compound	space group	system	method	result
Tl2PdF3Br	Amm2	-	AM05	E_form -1.2 eV per atom
RhV₅Si₂	No. 115	at the lattice parameters of V₅RhGa₂	r2SCAN meta-GGA	theoretical E_gap 0.0 eV
Sn2AsS	R-3m	-	DFT-LDA	theoretical E_gap 0.0 eV
TaWMo2As4	Pmm2	-	HSE06 hybrid DFT	mean density of states in a window of roughly ±0.2 eV centred on EF 0.389 states/eV per atom
Bi₂CdK₂Rb₂	No. 166	-	PET-OMat-S (machine-learned potential)	volume per atom 51 Å³ per atom
MnTe₂	No. 164	-	LDA (VWN)	total magnetic moment per atom 1.0 Bohr magnetons per atom
ordered BeSiP₁.₅Sb₀.₅	No. 5	-	optB88-vdW	theoretical E_gap 0.9 eV
InPt₂Zn	No. 25	+1% isotropic strain within the (010) plane	DFT-LDA	mean density of states in a window of roughly ±0.2 eV centred on EF 0.267 states/eV per atom; average Fermi velocity 10.42 10⁵ m/s; ΔE vs. the undeformed cell 2.197 meV atom⁻¹; direction-averaged in-plane stress σip (positive for tension) 2.411 GPa